First-principles data

the gas-phase protolysis GaF2I + HI → GaFI2 + HF
functional: ωB97M-V//ωB97X-D3(BJ)
reaction enthalpy at 298 K: -41.0 kJ/mol
Gibbs energy of reaction at 100 °C and 1 bar: -38.6 kJ/mol
Gibbs energy of reaction at 200 °C and 1 bar: -37.8 kJ/mol
Gibbs energy of reaction at 300 °C and 1 bar: -36.9 kJ/mol
Gibbs energy of reaction at 400 °C and 1 bar: -36.0 kJ/mol

α-cristobalite SiO2(101) with 4.9 NH2 per nm², etch step (*O)SiF3 + HF(g) + NH3(g) → *OH + NH3(g) + SiF4(g) (HF breaking the last Si-O back bond, with NH3 as the proton's relay; once the site has reacted with 2 HF), 1.63 nm² cell
functional: transition-state theory on rev-vdW-DF2//r2SCAN+rVV10
remark: r2SCAN+rVV10 missed its lab check on barriers; the products lie above the transition state; the surface is metastable, as it has a lower form
log10 of the rate constant of crossing the barrier in s⁻¹ (from an intermediate, 25 °C): 4.2
log10 of the rate constant of crossing the barrier in s⁻¹ (from an intermediate, 250 °C): 8.2
log10 of the rate constant of crossing the barrier in s⁻¹ (from an intermediate, 600 °C): 10.4

amorphous In-Zn mixed oxide with a molar In-to-Zn ratio of 1:5, Zn atom (with a share of the trapped electrons; neighbours O at 2.01, 2.01 and 2.04 Å; nearest metal Zn at 2.60 Å; 1.99 Å from the defect) at an O vacancy (charge 0; the missing O was bonded to 1 In and 3 Zn; nearest metals Zn at 1.7 Å, Zn at 1.9 Å, Zn at 2.0 Å, In at 2.6 Å and Zn at 3.1 Å)
functional: r2SCAN meta-GGA
remark: not checked against measurements; a learned potential made the glass; it may ionize in a larger cell; with the core hole its sign may differ
initial-state Zn 1s binding-energy shift (relative to its element's mean in the defect-free film): 0.44 eV
initial-state Zn 1s binding-energy shift (relative to the same atom without the defect): 0.48 eV

pristine Mo(110) slab, band of the antisymmetric stretch of H bonded to Mo and Si (mixed with the symmetric stretch of H bonded to Mo and Si; the lower in wavenumber of 2 such; one mode per cell) at the reacting site before the step SiH2Cl* → SiH2* + Cl* (earlier: SiH2Cl2 dissociates at its bond to Cl), simulation cell of 1.1 nm²
functional: r2SCAN+rVV10
share of the named motion in the band: 70 %